cubic Cs3Sb by DFT-PBE => total magnetic moment per atom 0.00 μB per atom
Li2CrO3 (Fddd) by DFT-HSE06 => atomic volume 8.3 Å^3/atom